| Crystal | Symmetry | Method | Remark | Computed E_gap with SO coupling [eV] |
|---|---|---|---|---|
| orthorhombic HoWC2 | #62 | r²SCAN | 4f levels left out | 0.00 |